Computed values

structurally rearranged OH-functionalized amorphous SiO₂ surface following OH-to-F ligand exchange at 4.1 nm⁻², in-plane supercell area: 1.45 nm2 by r²SCAN+rVV10 (remark: a rebuilt layer, which a real surface needn't reach; one patch of a glass that a learned potential made) -> highest occupied level of the slab's upper half (relative to vacuum) -9.16 eV, lowest unoccupied level of the slab's upper half (relative to vacuum) -2.43 eV